First-principles data

Q: What does r2SCAN+U give for GdV2O4 (C2)?
A: The hole mass (along a) is 4.3 m_e and the hole mass (along b) is 21 m_e.

Task: estimate the r2SCAN+rVV10 result for ThSnCl6 (P-31c).
Answer: hole mass (in the ab plane) 1.0 m_e and hole mass (along c) 0.65 m_e

Task: estimate the r2SCAN+rVV10 result for CsNaPtCl6 (P312).
Answer: hole mass (in the ab plane) 7.6 m_e and hole mass (along c) 15 m_e

Task: estimate the r2SCAN+rVV10 result for C15H11NO2S (P-1).
Answer: hole mass (at 2° from a) 4.5 m_e and hole mass (at 6° from [01−1]) 43 m_e

Task: estimate the r2SCAN+rVV10 result for Ag2PuBr8 (C2/m).
Answer: hole mass (at 10° from the normal to the bc plane) 0.92 m_e, hole mass (at 10° from c) 3.1 m_e and hole mass (along b) 4.8 m_e

Q: What does r²SCAN give for Na2HfSi4O11 (C2/c)?
A: The hole mass (at 6° from c) is 4.4 m_e, the hole mass (along b) is 5.2 m_e and the hole mass (at 6° from the normal to the bc plane) is 17 m_e.

Task: estimate the r2SCAN+rVV10 result for RbPdPS4 (I4/mcm).
Answer: hole mass (in the ab plane) 6.0 m_e and hole mass (along c) 1.1 m_e

Q: What does r2SCAN+rVV10 give for Ba2ZnHfSe5 (Cmc21)?
A: The hole mass (along a) is 0.80 m_e, the hole mass (along c) is 1.2 m_e and the hole mass (along b) is 1.5 m_e.

Q: What does r2SCAN+rVV10 give for Ra2MgP2 (Cmc21)?
A: The hole mass (along a) is 0.36 m_e, the hole mass (along c) is 1.6 m_e and the hole mass (along b) is 1.7 m_e.

Q: What does r²SCAN give for BaLu2S4 (Pnma)?
A: The hole mass (along a) is 0.43 m_e, the hole mass (along c) is 1.7 m_e and the hole mass (along b) is 2.2 m_e.

Task: estimate the r2SCAN+U result for LiMn(SO4)(OH) (P21/c).
Answer: hole mass (along c) 6.3 m_e and hole mass (along b) 18 m_e

Q: What does r2SCAN+U give for FeOF (P42/m)?
A: The hole mass (in the ab plane) is 3.8 m_e and the hole mass (along c) is 3.0 m_e.

Q: What does r²SCAN give for Cu2BeGeS4 (I-42m)?
A: The hole mass (in the ab plane) is 0.75 m_e and the hole mass (along c) is 0.72 m_e.

Task: estimate the r2SCAN+rVV10 result for C4H7ON (P-1).
Answer: hole mass (at 15° from [11−1]) 4.0 m_e, hole mass (at 20° from the normal to the ac plane) 9.6 m_e and hole mass (at 14° from [101]) 22 m_e

Task: estimate the r²SCAN result for MgP2 (Pna21).
Answer: hole mass (along b) 0.77 m_e, hole mass (along c) 1.2 m_e and hole mass (along a) 1.4 m_e

Q: What does r2SCAN+rVV10 give for NbMoS4 (Pm)?
A: The hole mass (along b) is 0.74 m_e, the hole mass (along a) is 0.75 m_e and the hole mass (normal to the ab plane) is 9.8 m_e.